DFT results

* Si dangling bond (three O back bonds) near the SiO2/Si(111) interface (model 2), 1.2 Å deep in a-SiO2, measured from interface 1: DFT (r2SCAN) (remark: one site in one model; one charge is only metastable; a nearby site is lower; a lower state of another sort isn't counted; the same calculation in HSE06 missed its lab check) thermodynamic charge-state transition energy (0/-1) from the top of the silicon valence band 1.30 eV